First-principles data

| crystal | symmetry | method | states at the Fermi level [per eV per atom] |
|---|---|---|---|
| Sc6AgZn5 | Cmmm | r2SCAN meta-GGA | 0.73 |